First-principles data

Crystal & Symmetry & Theory & Remark & Energy of formation [eV per atom] \\
\hline
Au$_9$CdIn$_2$ & P-3m1 & r²SCAN & - & -0.13 \\
Nb$_3$B$_2$ & P4/mbm & PBEsol & - & -0.70 \\
LuCo$_4$Au & F-43m & PBEsol & - & -0.18 \\
CdPt$_2$Si$_2$ & C2/m & r²SCAN & - & -0.53 \\
Sc2SbO2 & I4/mmm & OFR2 & - & -2.69 \\
CaAg$_2$Au$_3$ & R3m & TPSS & doubtful: it includes the strain energy of another functional's geometry & -0.33 \\
Ni5Al4Si & P4/mmm & RPA@PBEsol & doubtful: it includes the strain energy of another functional's geometry & -0.54 \\
Sr$_2$Mg$_2$Ag$_4$Al$_3$In & Cm & HSE06 & - & -0.24 \\
YMg$_5$ & P6/mmm & HSE06 & - & -0.01 \\
In$_2$NP & R3m & PBEsol & - & 0.06 \\
YTi$_2$N$_3$ & P-3m1 & PET-OMat-S (machine-learned potential) & - & -1.70 \\
orthorhombic B2NiPt & Pmn2_1 & HSE06 & - & -0.11 \\